{"compound": "Ti2CoCuAl4", "space_group": "R-3m, rhombohedral", "system": "+1% biaxial strain in the (11-20) plane", "method": "PBEsol", "calculated energy gap [eV]": 0.00}